Calculated properties

Formula & Symmetry & System & measured & Method & Remark & Average electron effective mass [m_0] \\
\hline
SnMgSiGeN4 & Cm & - & - & r²SCAN & - & 0.60 \\
zinc-blende ZnSe & F-43m & +3.6% biaxial strain in the (001) plane, other dimensions held & unstrained ZnSe (F-43m): electron mass = 0.142 m_e & LDA (VWN) & - & 0.07 \\
ordered GeS$_{0.5}$Se$_{1.5}$ & C2 & - & - & r²SCAN & - & 1.00 \\
ordered Sn$_{0.25}$Ge$_{0.75}$O & Pm & - & - & PBE & - & 0.58 \\
ordered Zn$_2$Ge$_{0.5}$Si$_{0.5}$O$_4$ & I-4 & +4.5% uniaxial strain along [100], other dimensions held & - & PBEsol & - & 0.28 \\
WSeS & P-3m1 & +2.4% uniaxial strain along [1-100] & - & r²SCAN & - & 0.43 \\
Li3Te4TaO12 & P1 & - & - & GLLB-SC & - & 1.34 \\
NbAsO$_5$ & Cc & - & - & optB88-vdW & - & 0.78 \\
InHF$_2$ & P4/mmm & -2.4% biaxial strain in the (001) plane & - & PBE & - & 0.30 \\
Hf$_2$Si$_2$SO$_7$ & Cm & - & - & r²SCAN & - & 1.59 \\
ordered Cd$_{0.5}$Zn$_{0.5}$S & P3m1 & on the lattice of CdZnSe2 & - & PBEsol & - & 0.11 \\
ordered Ge$_{1.5}$Si$_{1.5}$N$_4$ & R3 & +1.6% biaxial strain in the (0001) plane & - & LDA & - & 0.38 \\
Al$_2$Sc$_2$YN$_5$ & R-3m & - & - & PBEsol & - & 0.30 \\
InGa2N3 & C2221 & - & - & PBEsol & - & 0.09 \\
CuBiSrS$_3$ & Cmcm & - & - & PBE & doubtful & 0.37 \\
Mg2ZrSiO6 & R3 & - & - & r²SCAN & - & 1.20 \\